Simulation summary

compound	symmetry	case	theory	remark	result
diamond-cubic Ge	Fd3̄m, no. 227	defect pair of the vacancy and a fluorine interstitial, total magnetic moment 1 μB for q = 0 and 2 μB for q = -1	DD-r2SCAN	the spin is unsure; from an extrapolated curve; such barriers missed their lab check, and real ones can be far lower	classical activation energy for electron capture at charge 0, from the CC diagram 0.33 eV; classical hole-capture energy barrier from the crossing of the configuration-coordinate curves, initial charge -1 0.22 eV
dried non-crystalline SiO₂ featuring exposed, strained Si sites and free OH groups at an areal density of 1.4 nm⁻²	-	reaction [C2H6N]* + MoCl5 → Cl* + [C2H6N]MoCl4 at a full inhibitor layer of (dimethylamino)trimethylsilane (bound by SiMe3(NMe2) → SiC3H9* + C2H6N*; 0.7 per nm²), lateral cell area 1.45 nm², under 10 Pa of gas	transition-state theory on r2SCAN+rVV10	not checked against measurements; one patch of a glass that a learned potential made; the slab has a lower form; with estimated vibrations	log10 of the net rate per site in s⁻¹ at 250 °C, ignoring competing reactions -7.8; log10 of the net rate per site in s⁻¹ at 400 °C, ignoring competing reactions -6.3; log10 of the net rate per site in s⁻¹ at 550 °C, ignoring competing reactions -5.3
low-density a-InGaZnO₄ (ρ = 4.75 g/cm³)	-	Zn atom (bonded to 5 O at 1.94 to 2.18 Å), melt-quench model no. 3, without defects	LAK on r2SCAN geometries	such values missed their lab check; a learned potential made the glass; the sign means little, as η is near 1	⁶⁷Zn quadrupole coupling constant (C_Q) 9.0 MHz
clean W(110)	-	reaction [CH3S]* + MoCl5 → Cl* + [CH3S]MoCl4 at a full inhibitor layer of methanethiol (bound by MeSH → CH3S* + ½ H2; 8.1 per nm²), less one molecule per cell,, lateral cell area 1.48 nm², under 10 Pa of gas	transition-state theory on optB88-vdW//r2SCAN+rVV10	not checked against measurements; each molecule is taken to wait as the bound ion; from a constrained structure, not a true saddle; the products lie above the transition state; the reference layer relaxed to a lower form; with estimated vibrations	log10 of the probability of reaction per gas-surface collision at 400 °C -1.9